1. alpha-gallium oxide (R-3c), point defect N_O, in the q = -1 charge state: DFT (r2SCAN) interatomic separation r(N-Ga) for the 2 Ga atoms closest to N 1.89 Å, N–Ga bond-stretching force constant (2 nearest Ga neighbours) 12.1 eV/Å², N–Ga distance (3rd to 4th nearest Ga atoms) 1.97 Å, N–Ga stretching force constant for the 3rd to 4th nearest Ga atoms 7.3 eV/Å²
2. ZnInGaO4 (indium gallium zinc oxide) (R3m), point defect N_O, ordered structure, O site coordinated by 3 Ga and 1 Zn, neutral charge state, 1 unpaired electron: hybrid DFT (HSE06) interatomic separation r(N-Ga) for the 3 Ga atoms closest to N 1.93 Å, N–Ga bond-stretching force constant (3 nearest Ga neighbours) 9.7 eV/Å², distance between N and its nearest Zn neighbour 2.57 Å, N–Zn stretching force constant for the nearest Zn atom -0.6 eV/Å²